bare Ru(0001) slab, HfCl4 adsorbed on a full inhibitor layer of pentanenitrile (bound by BuCN → C5H8N* + ½ H2; 2.5 per nm²), 1.57 nm² surface unit cell
functional: r2SCAN+rVV10
remark: the inhibitors move aside, over an unknown barrier
closest Cl···Ru contact, Cl of the molecule to Ru of the surface: 2.47 Å
minimum interatomic distance between Hf of the adsorbed molecule and N of the inhibitor layer: 2.16 Å
height of the precursor Hf atom above the topmost heavy atom of the undisturbed layer: 0.2 Å
net Bader charge on the adsorbed molecule: -0.05 e